h-BN, magnesium on the boron site, at the measured lattice, charge +1, spin 1, about C3v symmetry, nucleus: B with 3 N at 1.44 to 1.45 Å, 3.43 Å from the atom with the most spin, mean of 3 alike; r²SCAN on HSE06 geometries; ¹¹B quadrupolar coupling constant CQ 3.75 MHz; Voronoi atomic spin population ρ 0.000 electrons